Calculated properties

According to r²SCAN, the 24 Ga atoms in melt-quenched amorphous InGaZnO4 (quench rate 270 K/ps) (defect-free, quenched sample 6) (remark: not checked against measurements; a learned potential made the glass) has a standard deviation over atoms of the initial-state Ga 1s shift of 0.17 eV, a lowest initial-state Ga 1s binding-energy shift (relative to their mean) of -0.27 eV and a highest initial-state Ga 1s binding-energy shift (relative to their mean) of 0.37 eV.